First-principles data

We ran DFT (PBE) on BaCl2F2Sr in Imma, #74 and found that its Ba–neighbour distance averaged over the 4 closest atoms is 2.677 Å.
When the (010) surface of TaW in Cmmm (11.5 Å film) is calculated with DFT (PBE), the work function is 4.8 eV.
We ran r²SCAN+rVV10 on Ti substituting for Sc (site 2 of 2) in Sc3Al2N5 in I4/mmm (6.67% Ti) and found that its calculated largest eigenvalue gap in the neighborhood of the Fermi level is 0.394 eV and its calculated E_gap (HOMO-LUMO) is 0.000 eV.
When BaGa3NaP4 in P-43m, #215 is calculated with rSCAN (remark: doubtful), the density of states N(E) averaged over approximately EF ± 0.4 eV is 0.106 states/eV per atom.
When W14TaMo in I-42m is calculated with RPBE (remark: doubtful: it includes the strain energy of another functional's geometry), the enthalpy of formation is 0.1 eV per atom.
We ran DFT-LDA on the (11-20) facet of cadmium germanium nitride in R3m, #160 (5.0 Å thick film) and found that its electron affinity is 5.3 eV.
We ran DFT (PBEsol) on the (10-10) facet of hexagonal manganese monoantimonide (10.6 Å thick film) and found that its calculated band gap is 0.0 eV.
We ran SevenNet-0 (machine-learned potential) on the neutral point defect O_{i} in SSeTe4Y4 in Imm2, #44 (vs. pure elements, 30 atoms/cell) and found that its ΔEf is -4.1 eV.
When half-Heusler lithium zinc arsenide is calculated with DFT (PBE), the calculated band gap is 0.5 eV. Experiment gives it a band gap of 1.51 eV.
When the (11-20) facet of B2NP in P3m1, #156 (8.6 Å thick film) is calculated with HSE06 hybrid DFT, the electron affinity is 3.5 eV.
When AlGa3Sb4 in P-43m, #215 is calculated with PBE+D3, the shear sound speed (polycrystalline) is 2.464 km s⁻¹ and the Debye temperature ΘD from the average sound velocity is 262.8 K.
When a neutral Si vacancy in SnSiO4 in C2221 (24-atom cell) is calculated with PBE0@PBE, the calculated largest eigenvalue gap in the neighborhood of the Fermi level is 3.680 eV, the calculated E_gap (HOMO-LUMO) is 3.680 eV, the total magnetic moment per cell is 4 μB and the maximum atom-resolved spin moment is 0.640 μB.